K2FeGeO4 (I-4) | r2SCAN+U | V/N 15 Å³ per atom
BCSc (Immm) | DFT-r2SCAN | V/N 9 Å³ per atom
Ba2Bi4In (I4/mmm) | r2SCAN+rVV10 | V/N 36 Å³ per atom
Al5AuV6 (Immm) | DFT-r2SCAN | V/N 15 Å³ per atom
GeN2SiV4 (P-6m2) | DFT-r2SCAN | V/N 12 Å³ per atom
Cu3Rh3Se8 (R-3m) | DFT-r2SCAN | V/N 20 Å³ per atom
Ti3Ta3N (Fd-3m) | DFT-r2SCAN | V/N 16 Å³ per atom
Cl5LiPuTl (C2/c) | r2SCAN+rVV10 | V/N 29 Å³ per atom